First-principles data

Crystal	Space group	Functional	Width of the Fermi-level window between the doping limits [eV]
orthorhombic SbAsSe3	Pnma	derived from HSE06, and from the study of doping limits (r²SCAN+rVV10, against HSE06's band edges)	0.73